Relaxed structures from a DFT study of these cases:
- Pt on Si's site with added H near the interface of Si3N4 on Si(001)
- Pt on Si's site near the interface of Si3N4 on Si(001)

They can include metastable forms and reference structures, such as a clean host or a free molecule. Learned potentials proposed many of the starting structures, and made any amorphous part.

A periodic cell (H18N72PtSi162), relaxed in r2SCAN:
253
Lattice="11.5491 0 0 0 11.5491 0 0.5542 0.4135 28.1478" pbc="T T T"
N 6.866 3.541 0.032
Si 6.569 8.957 0.044
N 11.412 5.035 0.084
N 6.572 10.645 0.128
H 0.118 6.001 0.253
N 4.041 3.947 0.465
N 4.167 0.231 0.577
Si 9.723 0.47 0.784
Si 9.934 4.574 0.977
Si 9.722 8.474 0.972
Si 2.484 3.472 1.141
Si 5.644 3.816 1.213
Si 2.558 11.531 1.241
Si 2.819 7.749 1.321
Si 5.658 11.429 1.412
Si 5.212 7.855 1.545
Si 9.975 2.39 2.203
Si 2.129 5.692 2.338
Si 9.776 6.411 2.37
Si 5.888 5.833 2.505
Si 9.634 10.229 2.467
Si 5.997 1.94 2.572
Si 2.17 9.658 2.577
Si 2.273 1.826 2.702
Si 5.721 9.699 2.929
Si 8.043 2.204 3.708
Si 0.19 6.1 3.694
Si 0.206 2.191 3.773
Si 7.878 6.091 3.763
Si 0.101 9.925 3.75
Si 3.969 5.813 3.883
Si 7.831 9.889 3.939
Si 4.151 1.97 4.049
Si 3.845 9.773 4.217
Si 7.936 4.123 5.101
Si 0.185 4.155 5.095
Si 0.167 7.979 5.129
Si 0.169 0.271 5.17
Si 7.896 0.317 5.201
Si 7.863 7.935 5.228
Si 4.05 3.97 5.293
Si 3.954 7.744 5.317
Si 4.008 0.165 5.484
Si 2.062 4.087 6.547
Si 6.028 4.087 6.543
Si 9.832 4.122 6.503
Si 9.814 7.933 6.547
Si 9.813 0.242 6.567
Si 2.017 7.909 6.598
Si 5.944 7.9 6.585
Si 6.021 0.242 6.662
Si 2.01 0.258 6.666
Si 9.815 2.204 7.886
Si 2.048 5.995 7.936
Si 5.981 5.994 7.935
Si 9.817 6.02 7.918
Si 9.81 9.861 7.937
Si 2.037 2.208 7.962
Si 5.984 2.203 7.956
Si 2.062 9.834 7.958
Si 5.985 9.822 7.957
Si 4.013 6.046 9.238
Si 4.01 2.219 9.257
Si 7.919 2.209 9.289
Si 11.683 2.21 9.321
Si 7.895 6.028 9.296
Si 11.71 6.013 9.323
Si 7.894 9.839 9.33
Si 11.715 9.845 9.343
Si 4.023 9.854 9.269
Si 4.02 0.258 10.566
Si 7.884 0.278 10.62
Si 11.732 0.271 10.645
Si 4 4.157 10.605
Si 7.916 4.124 10.67
Si 11.686 4.119 10.697
Si 4.019 7.936 10.656
Si 7.894 7.918 10.709
Si 11.715 7.918 10.718
Si 5.916 0.356 11.938
Si 5.928 4.185 11.949
Si 9.803 0.182 11.974
Si 2.148 0.343 11.974
Si 2.103 4.188 12.004
Si 5.934 7.984 12.038
Si 9.799 4.104 12.091
Si 9.8 7.83 12.102
Si 2.114 7.99 12.062
Si 9.806 2.099 13.294
Si 2.292 2.277 13.344
Si 5.747 2.29 13.307
Si 9.799 9.801 13.345
Si 2.103 9.986 13.343
Si 5.957 9.996 13.29
Si 5.937 6.049 13.419
Si 2.1 6.071 13.467
Si 9.809 5.945 13.59
Si 7.767 2.044 14.536
Pt 4.026 3.574 14.465
Si 11.819 2.063 14.595
Si 4.052 10.249 14.637
Si 7.861 9.77 14.663
Si 11.717 9.807 14.696
Si 4.035 6.054 14.823
Si 7.795 5.851 14.889
Si 11.792 5.935 14.965
Si 4.125 8.318 15.942
Si 7.831 11.725 15.935
Si 11.667 11.736 16.007
Si 7.849 3.741 16.093
Si 11.771 3.796 16.123
Si 7.776 7.867 16.107
Si 11.845 7.984 16.218
Si 4.03 0.432 16.385
Si 4.016 2.834 16.669
H 9.612 9.777 17.134
Si 9.699 0.682 17.276
Si 9.81 3.162 17.267
Si 9.741 8.286 17.288
Si 2.352 8.625 17.401
Si 5.925 8.458 17.459
Si 6.076 11.589 17.503
Si 1.96 11.697 17.478
Si 6.237 3.031 17.702
Si 1.795 3.132 17.794
N 6.148 10.013 18.247
N 2.066 10.154 18.3
N 2.764 7.363 18.534
N 6.451 1.409 18.556
N 1.502 1.509 18.557
H 6.325 6.485 18.655
N 5.654 7.25 18.676
N 9.811 3.955 18.884
H 11.591 7.1 18.884
H 6.901 9.951 18.946
N 6.664 4.234 18.952
N 1.362 4.406 18.962
N 4.03 5.018 19.425
Si 4.179 6.75 19.379
Si 9.89 11.122 19.422
Si 1.356 7.258 19.537
N 11.097 9.856 19.467
Si 9.794 8.674 19.605
Si 8.241 4.014 19.7
Si 11.338 4.181 19.775
Si 1.209 10.076 19.831
Si 0.703 1.278 20.129
N 8.7 10.026 20.103
Si 5.376 4.218 20.181
N 10.592 0.789 20.344
Si 6.478 1.613 20.288
Si 2.494 4.815 20.261
H 9.979 1.571 20.556
N 1.606 8.649 20.561
N 5.124 2.62 20.698
N 7.848 2.589 20.681
N 0.466 2.854 20.693
N 1.765 6.256 20.807
H 4.014 10.201 20.887
N 1.551 11.455 20.863
N 9.297 7.728 20.987
N 8.401 5.025 21.098
H 6.108 8.584 21.104
N 4.167 7.116 21.161
N 10.964 5.034 21.272
Si 2.585 7.657 21.528
N 6.019 0.505 21.56
H 6.532 5.724 21.571
Si 8.343 9.176 21.604
N 5.794 5.035 21.653
Si 9.609 6.123 21.685
N 3.112 4.312 21.815
N 6.619 9.16 21.772
N 3.995 10.353 21.898
Si 8.3 3.584 22.036
Si 11.252 3.469 22.073
Si 4.886 1.742 22.169
Si 4.306 5.651 22.2
Si 2.653 11.421 22.248
Si 5.705 10.519 22.323
N 3.171 1.525 22.375
N 9.787 2.785 22.432
H 11.607 8.735 22.479
Si 2.513 3.061 22.848
H 11.037 11.548 22.805
N 11.318 7.948 23.049
N 2.427 8.04 23.114
N 0.829 3.013 23.236
N 8.978 9.521 23.227
N 9.303 6.395 23.422
N 7.982 3.796 23.745
N 5.445 2.006 23.821
Si 9.829 8.066 23.831
N 2.111 10.801 23.827
N 10.906 11.507 23.816
N 8.228 0.926 23.865
Si 9.101 2.401 23.94
N 4.238 5.915 23.903
Si 1.113 7.398 23.931
N 6.058 10.79 24.026
N 1.369 5.755 24.077
Si 9.241 11.064 24.177
H 4.454 7.897 24.254
Si 2.678 9.207 24.324
Si 6.592 0.854 24.446
N 3.095 3.501 24.38
H 0.611 5.238 24.512
Si 8.402 5.318 24.494
Si 2.84 5.177 24.734
N 4.31 8.794 24.709
Si 0.814 11.517 24.779
Si 11.982 2.718 24.856
N 7.055 6.296 24.893
Si 5.51 5.624 25.015
N 10.276 2.486 25.108
Si 4.482 2.778 25.074
N 1.41 8.396 25.33
Si 5.561 9.745 25.31
N 1.303 1.465 25.54
N 10.105 8.382 25.557
N 5.251 4.126 25.794
N 11.952 4.069 25.904
N 8.824 10.826 25.857
N 9.13 4.886 26.025
N 6.584 0.994 26.189
N 11.908 10.69 26.151
N 3.936 1.718 26.319
Si 10.314 3.716 26.267
N 6.988 8.833 26.292
Si 11.675 9.014 26.267
Si 6.773 7.069 26.449
Si 8.83 9.215 26.356
N 2.822 5.329 26.474
N 4.754 10.561 26.543
N 5.197 6.511 26.564
Si 2.317 1.71 26.942
Si 5.046 0.621 27.005
H 4.032 10.032 27.012
Si 8.015 11.935 27.027
Si 4.447 5.057 27.064
Si 1.425 4.572 27.153
H 10.279 3.273 27.659
Si 8.594 5.091 27.689
N 7.793 6.585 27.698
Si 12.011 11.068 27.825
N 9.045 1.338 27.886
N 2.066 3.181 27.936
H 2.993 8.353 28.039
N 11.614 9.237 28.035
N 2.048 11.881 28.001
H 7.752 2.985 28.121
H 8.384 7.318 28.081
N 8.849 9 28.067

A periodic cell (H18N72PtSi162, charge -2), relaxed in r2SCAN:
253
Lattice="11.5491 0 0 0 11.5491 0 0.5542 0.4135 28.1478" pbc="T T T"
N 6.867 3.545 0.025
Si 6.57 8.959 0.046
N 11.408 5.039 0.073
N 6.57 10.647 0.121
H 0.136 5.994 0.269
N 4.045 3.948 0.456
N 4.171 0.237 0.569
Si 9.724 0.472 0.783
Si 9.934 4.581 0.978
Si 9.723 8.476 0.972
Si 2.488 3.478 1.138
Si 5.646 3.821 1.212
Si 2.562 11.537 1.238
Si 2.827 7.756 1.323
Si 5.661 11.436 1.409
Si 5.218 7.859 1.55
Si 9.979 2.396 2.204
Si 2.138 5.697 2.337
Si 9.782 6.416 2.373
Si 5.894 5.836 2.508
Si 9.641 10.233 2.465
Si 6.002 1.947 2.573
Si 2.182 9.668 2.576
Si 2.28 1.834 2.698
Si 5.73 9.708 2.928
Si 8.048 2.211 3.713
Si 0.202 6.11 3.695
Si 0.116 9.94 3.747
Si 0.217 2.204 3.771
Si 7.884 6.097 3.77
Si 3.976 5.819 3.887
Si 7.84 9.898 3.943
Si 4.156 1.978 4.05
Si 3.855 9.781 4.22
Si 7.946 4.13 5.112
Si 0.199 4.165 5.1
Si 0.187 7.993 5.125
Si 0.186 0.285 5.168
Si 7.908 0.325 5.209
Si 7.872 7.944 5.235
Si 4.06 3.978 5.3
Si 3.964 7.753 5.322
Si 4.021 0.174 5.488
Si 9.848 4.131 6.51
Si 9.837 7.946 6.535
Si 9.835 0.256 6.565
Si 2.074 4.094 6.561
Si 6.036 4.094 6.556
Si 2.031 7.918 6.612
Si 5.951 7.907 6.595
Si 2.025 0.269 6.674
Si 6.032 0.252 6.671
Si 9.833 2.213 7.896
Si 5.993 6.003 7.949
Si 9.847 6.043 7.908
Si 9.834 9.872 7.923
Si 2.054 2.216 7.979
Si 5.995 2.21 7.973
Si 2.067 6.002 7.955
Si 2.081 9.847 7.973
Si 5.993 9.833 7.966
Si 4.025 2.231 9.287
Si 7.939 2.223 9.296
Si 11.698 2.215 9.338
Si 4.029 6.04 9.27
Si 11.726 6.012 9.338
Si 7.931 6.053 9.276
Si 4.037 9.881 9.298
Si 7.923 9.861 9.308
Si 11.726 9.853 9.349
Si 4.032 0.282 10.617
Si 7.875 0.281 10.62
Si 7.94 4.162 10.65
Si 11.745 0.269 10.661
Si 11.725 4.121 10.725
Si 4.031 4.155 10.656
Si 4.044 7.949 10.668
Si 7.927 7.948 10.68
Si 11.743 7.923 10.727
Si 9.798 0.189 11.965
Si 2.136 0.371 12.014
Si 5.94 0.453 11.974
Si 5.997 4.197 11.953
Si 5.985 8.028 12.018
Si 2.126 4.137 12.058
Si 9.812 4.093 12.087
Si 9.818 7.83 12.097
Si 2.14 7.971 12.084
Si 9.752 2.089 13.311
Si 9.797 9.805 13.337
Si 2.111 9.985 13.343
Si 5.964 10.046 13.27
Si 5.711 2.377 13.371
Si 5.975 6.094 13.371
Si 2.224 2.247 13.475
Si 2.157 6.036 13.493
Si 9.833 5.938 13.587
Si 7.74 2.061 14.487
Si 11.719 2.039 14.567
Pt 3.897 3.579 14.556
Si 4.06 10.261 14.641
Si 7.856 9.786 14.657
Si 11.716 9.8 14.691
Si 4.122 5.981 14.81
Si 7.805 5.856 14.865
Si 11.823 5.908 14.96
Si 4.132 8.297 15.906
Si 7.807 11.751 15.919
Si 11.635 11.729 16.003
Si 7.818 3.739 16.069
Si 11.769 3.764 16.11
Si 7.77 7.868 16.09
Si 11.847 7.965 16.203
Si 4.007 0.441 16.396
Si 3.943 2.834 16.704
H 9.618 9.773 17.149
Si 9.787 3.167 17.243
Si 9.673 0.686 17.273
Si 9.738 8.277 17.27
Si 5.912 8.461 17.441
Si 2.357 8.618 17.377
Si 6.054 11.586 17.492
Si 1.932 11.687 17.467
Si 6.195 3.03 17.682
Si 1.773 3.095 17.804
N 6.139 10.009 18.245
N 2.051 10.141 18.296
N 2.761 7.364 18.532
N 6.44 1.402 18.555
N 1.44 1.474 18.57
H 6.311 6.477 18.628
N 5.653 7.252 18.676
N 9.793 3.952 18.883
H 11.583 7.1 18.88
H 6.915 9.947 18.918
N 6.651 4.228 18.951
N 1.342 4.391 18.97
N 4.02 5.02 19.429
Si 4.176 6.75 19.366
Si 9.866 11.12 19.412
Si 1.351 7.258 19.523
N 11.08 9.855 19.476
Si 9.785 8.665 19.588
Si 8.226 4.008 19.689
Si 11.318 4.169 19.766
Si 1.196 10.069 19.817
Si 0.659 1.256 20.131
N 8.681 10.008 20.095
Si 5.366 4.213 20.168
Si 2.479 4.814 20.247
Si 6.465 1.609 20.272
N 10.553 0.759 20.39
H 9.943 1.547 20.58
N 1.593 8.646 20.561
N 5.111 2.617 20.697
N 7.831 2.586 20.687
N 0.432 2.836 20.692
N 1.754 6.256 20.801
H 3.997 10.178 20.89
N 1.529 11.443 20.871
N 9.293 7.723 20.99
N 8.386 5.022 21.096
H 6.108 8.599 21.081
N 4.158 7.115 21.16
N 10.953 5.03 21.271
Si 2.574 7.652 21.518
N 6.009 0.504 21.558
H 6.516 5.717 21.562
Si 8.336 9.169 21.591
N 5.782 5.024 21.651
Si 9.598 6.115 21.675
N 3.093 4.312 21.811
N 6.611 9.153 21.774
N 3.985 10.35 21.897
Si 8.282 3.584 22.031
Si 11.237 3.466 22.066
Si 4.876 1.739 22.16
Si 4.293 5.647 22.186
Si 2.638 11.418 22.236
Si 5.697 10.518 22.314
N 3.161 1.52 22.376
N 9.771 2.792 22.439
H 11.599 8.707 22.438
Si 2.5 3.059 22.838
H 11.028 11.552 22.798
N 11.314 7.951 23.05
N 2.423 8.038 23.109
N 0.817 3.013 23.233
N 8.968 9.52 23.223
N 9.297 6.394 23.419
N 7.966 3.797 23.749
N 5.437 2.004 23.816
Si 9.822 8.066 23.821
N 2.106 10.8 23.826
N 10.9 11.507 23.811
N 8.221 0.925 23.863
Si 9.088 2.405 23.939
N 4.23 5.912 23.895
Si 1.108 7.4 23.926
N 6.051 10.788 24.021
N 1.362 5.757 24.077
H 4.449 7.898 24.245
Si 9.235 11.062 24.169
Si 2.673 9.207 24.315
Si 6.585 0.853 24.437
N 3.086 3.499 24.373
H 0.602 5.237 24.504
Si 8.397 5.318 24.488
Si 2.834 5.175 24.725
N 4.305 8.792 24.707
Si 0.809 11.515 24.773
Si 11.972 2.716 24.851
N 7.049 6.296 24.888
Si 5.503 5.624 25.005
N 10.266 2.486 25.108
Si 4.474 2.777 25.064
N 1.407 8.396 25.327
Si 5.556 9.745 25.304
N 1.296 1.464 25.537
N 10.101 8.382 25.551
N 5.245 4.125 25.785
N 11.946 4.066 25.903
N 8.82 10.825 25.851
N 9.128 4.889 26.02
N 11.904 10.691 26.146
N 6.581 0.994 26.182
N 3.932 1.716 26.311
Si 10.308 3.716 26.265
N 6.984 8.832 26.286
Si 11.671 9.015 26.262
Si 6.768 7.07 26.442
Si 8.826 9.214 26.351
N 2.818 5.327 26.467
N 4.751 10.563 26.537
N 5.192 6.511 26.555
Si 2.314 1.71 26.937
Si 5.045 0.623 26.999
H 4.033 10.033 27.012
Si 8.014 11.935 27.021
Si 1.422 4.571 27.148
Si 4.444 5.056 27.057
H 10.269 3.277 27.656
Si 8.595 5.095 27.686
N 7.79 6.587 27.689
Si 12.009 11.07 27.821
N 9.046 1.336 27.88
N 2.068 3.182 27.929
H 3.004 8.362 28.038
N 11.613 9.238 28.029
N 2.049 11.881 27.995
H 7.754 2.989 28.119
H 8.374 7.322 28.078
N 8.849 9.001 28.062

A periodic cell (H18N72PtSi162, charge -2), relaxed in r2SCAN:
253
Lattice="11.5491 0 0 0 11.5491 0 0.5542 0.4135 28.1478" pbc="T T T"
N 6.864 3.545 0.031
Si 6.567 8.954 0.044
N 11.409 5.038 0.071
N 6.565 10.642 0.123
H 0.135 5.993 0.269
N 4.036 3.951 0.456
N 4.16 0.226 0.57
Si 9.719 0.466 0.792
Si 9.933 4.577 0.975
Si 9.721 8.473 0.975
Si 2.478 3.481 1.139
Si 5.638 3.823 1.213
Si 2.551 11.536 1.243
Si 2.81 7.757 1.336
Si 5.652 11.431 1.41
Si 5.206 7.858 1.551
Si 9.966 2.392 2.212
Si 2.122 5.698 2.353
Si 9.772 6.409 2.381
Si 5.881 5.836 2.515
Si 9.629 10.224 2.478
Si 5.985 1.946 2.573
Si 2.158 9.669 2.591
Si 2.26 1.835 2.702
Si 5.712 9.706 2.932
Si 8.026 2.214 3.717
Si 0.182 6.103 3.722
Si 0.195 2.193 3.792
Si 7.869 6.099 3.782
Si 0.091 9.927 3.781
Si 3.962 5.818 3.896
Si 7.817 9.899 3.952
Si 4.137 1.979 4.051
Si 3.839 9.782 4.227
Si 7.919 4.127 5.123
Si 0.172 4.154 5.126
Si 0.151 0.277 5.204
Si 7.874 0.33 5.215
Si 0.154 7.98 5.172
Si 4.037 3.975 5.307
Si 3.941 7.752 5.33
Si 7.841 7.949 5.253
Si 3.991 0.178 5.491
Si 9.811 4.121 6.533
Si 9.779 0.257 6.594
Si 2.057 4.087 6.578
Si 6.007 4.091 6.571
Si 2.021 7.913 6.637
Si 5.916 7.908 6.617
Si 9.784 7.944 6.584
Si 2.005 0.268 6.693
Si 5.996 0.261 6.68
Si 9.786 2.211 7.933
Si 9.777 6.022 7.948
Si 2.032 2.212 8.004
Si 5.954 2.211 7.995
Si 2.047 5.992 7.975
Si 5.946 5.996 7.969
Si 2.068 9.847 7.994
Si 5.944 9.845 7.979
Si 9.775 9.881 7.972
Si 3.996 2.231 9.33
Si 7.88 2.215 9.339
Si 4 6.023 9.315
Si 7.851 6.005 9.339
Si 11.683 6.024 9.323
Si 4.015 9.896 9.348
Si 11.704 9.886 9.348
Si 11.669 2.222 9.352
Si 7.837 9.84 9.357
Si 0.234 0.29 10.69
Si 4.009 0.301 10.691
Si 7.842 0.27 10.66
Si 3.96 4.139 10.724
Si 11.679 4.147 10.708
Si 4.003 7.946 10.693
Si 7.82 7.908 10.729
Si 11.683 7.949 10.683
Si 7.812 4.116 10.754
Si 9.808 11.716 11.934
Si 2.061 8.037 12.032
Si 5.928 0.351 12.064
Si 2.148 0.491 12.128
Si 5.857 4.114 12.132
Si 9.768 4.12 12.064
Si 2.031 4.198 12.082
Si 5.891 7.884 12.126
Si 9.761 7.861 12.052
Si 9.836 2.086 13.218
Si 9.818 9.808 13.333
Si 5.977 9.926 13.312
Si 2.112 10.021 13.33
Si 2.05 6.152 13.434
Si 9.727 5.994 13.52
Si 5.873 2.233 13.567
Si 2.282 2.438 13.608
Si 5.753 5.968 13.592
Si 7.961 2.023 14.524
Si 11.731 2.113 14.529
Si 4.069 10.096 14.637
Si 7.897 9.752 14.669
Si 11.738 9.851 14.693
Si 7.768 5.835 14.873
Si 11.69 6.061 14.855
Si 3.78 5.861 15.008
Si 4.755 2.438 15.735
Pt 2.841 3.702 15.846
Si 0.33 3.96 15.939
Si 4.092 8.179 15.908
Si 7.921 11.714 15.941
Si 11.724 0.253 15.971
Si 8.119 3.744 16.055
Si 7.793 7.838 16.099
Si 11.841 8.03 16.207
Si 4.141 0.268 16.292
Si 10.026 3.193 17.249
H 9.574 9.791 17.186
Si 9.79 0.701 17.274
Si 9.743 8.297 17.284
Si 5.914 8.399 17.416
Si 2.375 8.644 17.379
Si 2.036 11.761 17.426
Si 6.455 2.892 17.53
Si 6.134 11.501 17.474
Si 1.847 3.18 17.82
N 6.191 9.934 18.238
N 2.102 10.199 18.27
N 6.509 1.331 18.533
N 2.777 7.382 18.535
N 1.552 1.551 18.56
H 6.3 6.394 18.566
N 5.672 7.192 18.654
N 9.842 3.956 18.879
N 6.662 4.151 18.852
H 11.595 7.134 18.9
H 6.96 9.845 18.913
N 1.319 4.439 18.976
Si 4.186 6.726 19.345
N 4.01 4.996 19.404
Si 9.935 11.126 19.403
Si 1.372 7.278 19.529
N 11.134 9.85 19.466
Si 8.24 3.992 19.638
Si 9.828 8.674 19.594
Si 11.335 4.188 19.788
Si 1.252 10.092 19.796
Si 0.736 1.286 20.119
Si 5.371 4.167 20.084
N 8.742 10.031 20.104
Si 6.491 1.584 20.245
Si 2.477 4.824 20.248
N 10.63 0.779 20.356
H 10.014 1.566 20.531
N 5.118 2.579 20.645
N 1.65 8.673 20.553
N 7.846 2.583 20.654
N 0.478 2.855 20.7
N 1.77 6.274 20.809
H 4.019 10.171 20.892
N 1.584 11.462 20.851
N 8.403 5.019 21.047
N 9.318 7.73 20.987
N 4.188 7.093 21.144
H 6.136 8.588 21.082
N 10.965 5.033 21.294
H 6.533 5.673 21.488
Si 2.615 7.659 21.513
N 6.039 0.5 21.554
N 5.799 4.98 21.577
Si 8.367 9.181 21.585
Si 9.602 6.115 21.663
N 3.102 4.302 21.798
N 6.641 9.159 21.76
N 4.011 10.345 21.899
Si 8.297 3.584 21.994
Si 4.899 1.736 22.138
Si 11.252 3.462 22.071
Si 4.326 5.615 22.152
Si 2.667 11.416 22.235
Si 5.724 10.516 22.308
N 3.185 1.517 22.374
N 9.781 2.779 22.414
H 11.613 8.704 22.431
Si 2.513 3.051 22.83
H 11.039 11.557 22.8
N 2.444 8.037 23.106
N 11.329 7.954 23.051
N 0.83 3.002 23.235
N 8.985 9.524 23.223
N 9.297 6.398 23.406
N 7.981 3.804 23.715
N 5.453 2.004 23.805
Si 9.834 8.067 23.815
N 2.121 10.799 23.824
N 10.911 11.508 23.812
N 8.232 0.925 23.863
Si 9.095 2.407 23.917
N 4.258 5.889 23.867
Si 1.126 7.397 23.916
N 6.067 10.784 24.019
N 1.379 5.753 24.064
H 4.47 7.902 24.226
Si 9.246 11.064 24.171
Si 2.687 9.204 24.314
Si 6.595 0.851 24.434
N 3.097 3.491 24.365
H 0.62 5.235 24.496
Si 8.402 5.319 24.473
Si 2.852 5.168 24.706
N 4.319 8.785 24.705
Si 11.978 2.714 24.849
Si 0.821 11.513 24.772
N 7.056 6.294 24.884
Si 5.513 5.616 24.997
N 10.268 2.491 25.091
Si 4.484 2.771 25.056
N 1.418 8.392 25.323
Si 5.566 9.743 25.301
N 1.298 1.463 25.54
N 10.108 8.377 25.55
N 5.253 4.118 25.783
N 11.946 4.068 25.897
N 8.827 10.822 25.854
N 9.122 4.885 26.012
N 11.914 10.686 26.145
N 6.583 0.989 26.181
N 3.935 1.713 26.308
Si 10.307 3.716 26.254
N 6.989 8.83 26.286
Si 11.68 9.009 26.259
Si 6.771 7.065 26.436
Si 8.833 9.211 26.352
N 2.824 5.322 26.452
N 5.196 6.504 26.547
N 4.753 10.557 26.531
Si 2.317 1.71 26.937
Si 5.044 0.617 26.998
Si 4.446 5.051 27.05
H 4.038 10.023 27.006
Si 8.013 11.931 27.023
Si 1.425 4.574 27.139
H 10.264 3.268 27.643
Si 8.593 5.09 27.681
N 7.79 6.583 27.688
Si 12.007 11.067 27.82
N 9.043 1.33 27.887
N 2.068 3.185 27.926
N 11.61 9.236 28.03
N 2.045 11.883 27.997
H 7.748 2.987 28.127
H 8.375 7.317 28.076
H 2.984 8.359 28.053
N 8.848 8.998 28.064
